Computed values

interstitial nickel impurity in amorphous hydrogenated silicon-rich nitride (SiN:H, 13% H), charge +1, mean over cells' lowest sites by DFT-r2SCAN (remark: this method missed its lab check; the glass is a bond-switching model) -> d_min(Ni–X), X = any neighbouring atom 1.58 Å
Ge dangling bond backed by two Si and one Ge near the interface of SiO2 on relaxed Si0.5Ge0.5(001), 0.9 Å into the Si0.5Ge0.5 from interface 1, total charge 0, reaction: Ge-H → bare Ge + H in a nearby bond by DFT-r2SCAN (remark: one path at one site in one model; the same calculation in HSE06 missed its lab check) -> activation barrier in the forward direction 2.11 eV